DFT results

Q: What does HSE06 hybrid DFT give for trigonal CaBa2Te3 [P-3m1]?
A: The clamped-ion dielectric permittivity ε(∞) is 5.51, the optical index n is 2.35, the birefringence is 0.014, the R (below Eg) is 0.162 and the electronic dipole polarizability is 33.7 Å³ per formula unit.

Task: estimate the r2SCAN meta-GGA result for monoclinic Pb2NbO8Se2Cl [P21].
Answer: clamped-ion dielectric permittivity ε(∞) 4.23, ionic contribution to the dielectric constant 18.8, optical index n 2.06, birefringence 0.201, R (below Eg) 0.120 and electronic dipole polarizability 29.1 Å³ per formula unit

Task: estimate the r2SCAN meta-GGA result for Ba2In2O5 [Ima2].
Answer: clamped-ion dielectric permittivity ε(∞) 4.16, ionic contribution to the dielectric constant 10.1, optical index n 2.04, birefringence 0.082, R (below Eg) 0.117 and electronic dipole polarizability 18.8 Å³ per formula unit

Task: estimate the r2SCAN meta-GGA result for Ho(CH3ON)2(HCO2)3 [C2].
Answer: clamped-ion dielectric permittivity ε(∞) 2.56, ionic contribution to the dielectric constant 3.69, optical index n 1.60, birefringence 0.043, R (below Eg) 0.053 and electronic dipole polarizability 19.9 Å³ per formula unit

Q: What does HSE06 hybrid DFT give for trigonal Zn2CaSb2 [P-3m1]?
A: The clamped-ion dielectric permittivity ε(∞) is 12.4, the optical index n is 3.51, the birefringence is 0.133, the R (below Eg) is 0.310 and the electronic dipole polarizability is 23.7 Å³ per formula unit.

Task: estimate the r2SCAN meta-GGA result for monoclinic NbLi2O3 [C2/m].
Answer: clamped-ion dielectric permittivity ε(∞) 5.14, ionic contribution to the dielectric constant 16.3, optical index n 2.27, birefringence 0.737, R (below Eg) 0.150 and electronic dipole polarizability 7.92 Å³ per formula unit

Q: What does HSE06 hybrid DFT give for rhombohedral AlInZn3Se6 [R3]?
A: The clamped-ion dielectric permittivity ε(∞) is 6.02, the optical index n is 2.45, the birefringence is 0.034, the R (below Eg) is 0.177 and the electronic dipole polarizability is 40.0 Å³ per formula unit.

Task: estimate the HSE06 hybrid DFT result for monoclinic CoCuSrF6 [C2].
Answer: clamped-ion dielectric permittivity ε(∞) 2.17, optical index n 1.47, birefringence 0.047, R (below Eg) 0.037 and electronic dipole polarizability 8.59 Å³ per formula unit

Task: estimate the r2SCAN and r2SCAN+rVV10 result for orthorhombic ZrCs2Se3 [Cmcm].
Answer: clamped-ion dielectric permittivity ε(∞) 4.61, ionic contribution to the dielectric constant 5.08, optical index n 2.15, birefringence 0.433, R (below Eg) 0.133 and electronic dipole polarizability 28.8 Å³ per formula unit

Task: estimate the r2SCAN+U and PBEsol+U result for monoclinic bismuth nickel manganese oxide (Bi2NiMnO6) [C2/c].
Answer: clamped-ion dielectric permittivity ε(∞) 8.65, ionic contribution to the dielectric constant 39.4, optical index n 2.94, birefringence 0.113, R (below Eg) 0.243 and electronic dipole polarizability 20.1 Å³ per formula unit

Q: What does r2SCAN+U and PBEsol+U give for CaNi2Fe(PO4)3 [Imma]?
A: The clamped-ion dielectric permittivity ε(∞) is 3.63, the ionic contribution to the dielectric constant is 6.86, the optical index n is 1.90, the birefringence is 0.053, the R (below Eg) is 0.097 and the electronic dipole polarizability is 24.3 Å³ per formula unit.

Task: estimate the r2SCAN meta-GGA result for orthorhombic MgCa2AsP [Cmc21].
Answer: clamped-ion dielectric permittivity ε(∞) 7.42, ionic contribution to the dielectric constant 7.09, optical index n 2.72, birefringence 0.015, R (below Eg) 0.214 and electronic dipole polarizability 19.9 Å³ per formula unit

Task: estimate the HSE06 hybrid DFT result for cubic ReTeS [F-43m].
Answer: clamped-ion dielectric permittivity ε(∞) 13.9, optical index n 3.72, birefringence 0.000, R (below Eg) 0.332 and electronic dipole polarizability 12.6 Å³ per formula unit

Measurements on BaF2 (Fm-3m) find an electronic permittivity of 2.16 and a refractive index of 1.5 (at 2500 nm).
Task: estimate the HSE06 hybrid DFT result for hexagonal barium fluoride.
Answer: clamped-ion dielectric permittivity ε(∞) 2.51, optical index n 1.58, birefringence 0.046, R (below Eg) 0.051 and electronic dipole polarizability 4.02 Å³ per formula unit

Q: What does r2SCAN meta-GGA give for tetragonal SnHfO4 [I41md]?
A: The clamped-ion dielectric permittivity ε(∞) is 4.22, the ionic contribution to the dielectric constant is 13.6, the optical index n is 2.05, the birefringence is 0.112, the R (below Eg) is 0.119 and the electronic dipole polarizability is 9.17 Å³ per formula unit.

Task: estimate the HSE06 hybrid DFT result for tetragonal MgAgPO4 [I-4].
Answer: clamped-ion dielectric permittivity ε(∞) 2.53, optical index n 1.59, birefringence 0.004, R (below Eg) 0.052 and electronic dipole polarizability 8.12 Å³ per formula unit